DFT results

3C-silicon carbide, Mg incorporated on the Si sublattice (Mg_Si), 3C polytype, charge 0, spin 1, about C3v symmetry, nucleus: Mg with 4 C at 2.04 to 2.14 Å, part of the defect, 2.13 Å from the atom with the most spin by HSE06 hybrid DFT (remark: the isotropic part lacks core polarization) => isotropic ²⁵Mg hyperfine coupling a 10.5 MHz, axial ²⁵Mg hyperfine coupling b (A∥ = a + 2b) 1.90 MHz